With ωB97X-D3(BJ), we obtain for the complex of TaH3Cl2 with AlH2(CH3) formed when TaH2(CH3)Cl2 and AlH3 exchange ligands in the gas phase (singlet state) a Ta-C distance (bond that the reaction breaks) of 4.17 Å, a Ta-C Mayer bond order (bond that the reaction breaks) of 0.00, a Al-H distance (bond that the reaction breaks) of 1.72 Å, a Al-H Mayer bond order (bond that the reaction breaks) of 0.41, a Ta-H distance (bond that the reaction forms) of 1.88 Å and a Ta-H Mayer bond order (bond that the reaction forms) of 0.52.